YBCO (YBa2Cu3O7) / PBEsol (remark: doubtful) / density of states within about 0.4 eV of the Fermi energy: 0.384 states/eV per atom